Compound & Symmetry & System & Method & Remark & Result & measured \\
\hline
brookite TiO2 supercell of 16 formula units with 2 Ti replaced by La and 1 O removed & - & energetically preferred among sampled configurations, mechanically free & LDA & the same calculation in r2SCAN+rVV10 missed its lab check; the rutile cell is partly reconstructed; the rutile cell can't hold a distortion that may lower it; the brookite cell is partly reconstructed; these methods wrongly put other TiO2 phases below rutile; the brookite cell's phonons weren't tested & total-energy difference (this phase minus rutile) -77.7 meV per formula unit & - \\
gas-phase dissociative electron attachment e⁻ + VCl3(NMe2) → VCl2(NMe2) + Cl⁻ & - & - & B2GP-PLYP-D3(BJ)//ωB97X-D3(BJ) & not checked against measurements; spin-contaminated & minimum energy thermochemically required for the reaction at 0 K -0.61 eV & - \\
dangling bond on a Ge atom back-bonded to three Ge atoms, with F added, near the interface between HfO2 and Ge(001) & - & interface 2 (lower Ge(001) face in contact with HfO2), 0.6 Å into the Ge & HSE06 & one site in one model; the site was built around H, so may be tight; a lower structure may be missing; the passivant also bonds to other atoms; not checked against measurements & energy released on binding a free F atom, with the defect in charge state 0 both before and after 4.84 eV; energy required to remove F as a free atom with EF at the top of the Ge valence band 4.80 eV; energy required to remove F as a free atom with EF at the center of the Ge bandgap 4.47 eV; binding energy referenced to a single F atom in vacuum (n-type limit with EF at the Ge CBM, positive for exothermic binding) 4.14 eV & - \\
IrO_ads → Ir_ads + O_ads on the (111) surface of iridium & - & - & RPBE//rev-vdW-DF2 & this method puts whole depositions too far uphill & surface reaction energy ΔE, each adsorbate in its own cell 1.31 eV & - \\
gaseous germanium tetrabromide (GeBr4) & - & Br atom (bonded to Ge; one of 4 alike), free molecule & r²SCAN+rVV10 & - & bromine–germanium bond length 2.28 Å & - \\
Si–N bond cleavage by H3PO4 together with H3O⁺ in the silicon nitride cluster model Si(NHSiH3)2F-NHSiH3 in aqueous solution & - & associative mechanism, 3 additional explicit waters, preformed etchant complex at 1 mol/L & ωB97M-V/C-PCM//B3LYP-D4 & this method missed its lab check; the change with temperature is unreliable; ωB97M-V's Si-N barriers are far below those from measured etch rates & log₁₀(k_TST/s⁻¹) per bond (80 °C, [preassociated etchant] = 1 M) 7.5; log₁₀(k_TST/s⁻¹) per bond (160 °C, [preassociated etchant] = 1 M) 6.8 & - \\
a free-standing (010) film of 6 cation layers cut from polar orthorhombic (Pca21) HfO2 & - & polar axis c, with 2 × (O replaced by 2 F) on each face per 26 Å² cell & r²SCAN+rVV10 & not checked against measurements & projection of the mid-slab polar displacement onto its bulk direction, normalized by the bulk magnitude 71 %; magnitude of the in-plane cation off-centering relative to the anions at the slab center 0.203 Å; out-of-plane polar displacement of cations relative to anions at the film centre (magnitude) 0.000 Å & - \\
Li2RhGa & F-43m & - & r2SCAN & not checked against measurements & resistivity–mean free path product, constant-λ approximation 9.55 ×10⁻¹⁶ Ω m² & - \\
otherwise bare Si(001)-2×1 surface with rebonded SB-type steps & - & reaction H* + H* → H2(g) (recombinative desorption) at the two atoms of the upper terrace's last dimer (Si-H and Ge-H), 4.73 nm² surface cell & rev-vdW-DF2//r²SCAN+rVV10 & r2SCAN+rVV10 missed its lab check on barriers; a structure isn't fully relaxed; its electronic state is in doubt; the steps were kept buckled, though a level form with spins is lower in some methods & energy barrier of the reverse surface reaction, from adsorbed products 0.54 eV & - \\
a-HfO2 between two TaN(001) contacts & - & mean line of the regular O atoms 3 to 5.5 Å from the metal in the amorphous HfO2 in a stack & r²SCAN ΔSCF & one small model of the interface; the oxide's binding energies are probably too high & XPS binding energy of O 1s with respect to the Fermi level, calibrated to a single experimental line 531.44 eV & - \\
H-terminated 4H-SiC(0001) (one H per surface Si atom) & - & (dimethylamino)trimethylsilane adsorbed, 0.98 nm² surface unit cell, gas-phase pressure of 10 Pa & transition-state theory on ωB97M-V//r²SCAN+rVV10 & not checked against measurements; on the hexagonally stacked one of this polytype's two terraces & common logarithm of the fraction of sites occupied by the intact molecule at equilibrium at 250 °C, disregarding reactions -8.2 & - \\
amorphous Si3N4 with 4.3 NH2 and 4.3 NH per nm² & - & reaction N-H* + Ru(EtCp)2 → N-Ru(EtCp)* + EtCpH (Ru(EtCp)2 = bis(ethylcyclopentadienyl)ruthenium) at a full inhibitor layer of 2,2,6,6-tetramethyl-3,5-heptanedione (enol) (bound by Hthd + NH2* → C11H19O2* + NH3; 1.7 per nm²), less one molecule per cell,, 1.16 nm² cell, gas at 10 Pa & transition-state theory on r²SCAN+rVV10 & not checked against measurements; its edge-sharing tetrahedra may be unusually reactive; one patch of a glass that a learned potential made; the reference layer relaxed to a lower form; the slab has a lower form; with estimated vibrations & log10(k_−1/s⁻¹) for the reverse step at 250 °C 7.8; Arrhenius desorption energy E_des of the gaseous product, T = 250 °C 1.60 eV; log10 of the prefactor of desorption of the gaseous product in s⁻¹ at 250 °C 18.4; log10 of the desorption rate constant of the gaseous product in s⁻¹ at 250 °C 2.9 & - \\
a-In–Ga–Zn–O with cation ratio In:Ga:Zn = 3:1:2 & - & Ga atom (bonded to 4 O; 3.65 Å from the defect) at an O vacancy (charge +2; the missing O was bonded to 1 In, 1 Ga and 2 Zn; nearest metals Ga at 1.9 Å, In at 2.4 Å, Zn at 2.4 Å, Zn at 2.9 Å and Zn at 3.0 Å) & LAK on r²SCAN geometries & such values missed their lab check; a learned potential made the glass; includes a lasting rearrangement of the glass; the sign means little, as η is near 1 & C_Q(⁷¹Ga) 29.3 MHz & - \\
MoCl4 & P-31m & - & RPBE//rev-vdW-DF2 & not checked against measurements; has imaginary modes; open d shells are described poorly without a U & formation energy per atom -0.7 eV atom⁻¹ & MoCl4 (phase not stated): formation enthalpy = -114.8 kcal/mol (298 K) \\
(101) surface of α-cristobalite SiO2 with a single-silanol density of 4.9 nm⁻² & - & C atom (bonded to 3 H and O; one of 4 alike) of intact adsorbed Hf(OMe)4, surface coverage 0.61 nm⁻² & r²SCAN ΔSCF on r²SCAN+rVV10 geometries & not checked against measurements & shift in carbon 1s binding energy from that of C bonded to 3 H and O in vapor-phase hafnium tetramethoxide -0.58 eV; initial-state part of the C 1s shift (relative to C bonded to 3 H and O in gaseous Hf(OMe)4) 0.22 eV; final-state (screening) part of the C 1s shift (relative to C bonded to 3 H and O in gaseous Hf(OMe)4) -0.80 eV & - \\
bare TiN(100) surface & - & reaction [C5H7O2]* + HfCl4 → Cl* + [C5H7O2]HfCl3* at a full inhibitor layer of acetylacetone (enol) (bound by Hacac → C5H7O2* + ½ H2; 3.4 per nm²), 1.78 nm² surface unit cell, gas-phase pressure of 10 Pa & transition-state theory on rev-vdW-DF2//r²SCAN+rVV10 & not checked against measurements; an unconfirmed saddle; other bonds change too; the product can fall back, so it assumes a further step that takes 1 s; with estimated vibrations & log₁₀ of the net reaction rate per surface site (s⁻¹) at 150 °C, side reactions ignored -16.5; log₁₀ of the net reaction rate per surface site (s⁻¹) at 250 °C, side reactions ignored -15.9; log₁₀ of the net reaction rate per surface site (s⁻¹) at 350 °C, side reactions ignored -15.4 & - \\
amorphous In2O3 (a-In2O3) & - & O atom (bonded to 3 In; 3.58 Å from the defect) at interstitial H (charge -1; as H on metal; nearest metals In at 1.7 Å, In at 2.0 Å, In at 3.0 Å, In at 3.1 Å and In at 3.1 Å) & r2SCAN & such values missed their lab check; a learned potential made the glass; usually not the lowest form at this charge; includes a lasting rearrangement of the glass & ¹⁷O C_Q 5.25 MHz; EFG asymmetry parameter η 0.74 & - \\
cubic BAs & F-43m & H on As's site, charge -1, 1 unpaired electron, H relaxed off the site & HSE06 & - & on-site force constant of H along the softest direction 2.5 eV/Å²; H self-force constant in the principal direction of intermediate stiffness 2.8 eV/Å²; H self-force constant along the stiffest principal axis 22.9 eV/Å² & - \\
amorphous In-Ga-Zn oxide (In:Ga:Zn = 3:2:1) & - & Zn atom (bonded to 4 O; 3.43 Å from the defect) at an O vacancy holding two H (charge +2; as one H on metal and a hydroxyl; the missing O was bonded to 2 In and 1 Zn; nearest metals In at 1.9 Å, Zn at 2.3 Å, In at 2.6 Å, Ga at 2.9 Å and Ga at 3.3 Å) & HSE06 on r²SCAN geometries & such values missed their lab check; a learned potential made the glass & ⁶⁷Zn NQCC (C_Q) 29.7 MHz & - \\
gaseous SnCpCl3⁺ & - & doublet, cation of: trichloro(cyclopentadienyl)tin & ωB97X-D3(BJ) & - & zero-point energy 2.368 eV & - \\
ZrN & Fm-3m & 1/2[1-10](110) slip, εxx = εyy = +2%, with x and y in the plane & LDA on r²SCAN geometries & not checked against measurements & unstable stacking energy, atoms relaxed only perpendicular to the fault plane 1502 mJ/m² & - \\
reaction MnI2(g) + e⁻ → MnI⁺(g) + I(g) + 2e⁻ & - & - & PBE0-D3(BJ)//ωB97X-D3(BJ) & not checked against measurements; includes a large, rough spin-orbit shift & minimum energy thermochemically required for the reaction at 0 K 10.81 eV & - \\
gaseous FCO & - & name: fluoroformyl radical & ωB97M-V without VV10//ωB97X-D3(BJ) & not checked against measurements & isotropic static electronic polarizability 2.64 Å^3 & - \\
Sb_2O≡Ga• centre near the interface of Al2O3 on Ga-terminated GaSb(001) & - & 0.2 Å into the GaSb from interface 1, the upper cation-terminated (001) face of GaSb against Al2O3, total charge 0, reaction: Ga• + H2 → Ga-H + H & LC-ωPBE & one path at one site in one model; the released atom ends up bonded, not free; the products have a lower arrangement; not checked against measurements & FS energy referenced to the separated reactants, neutral dangling bond and gas-phase H2 0.31 eV & - \\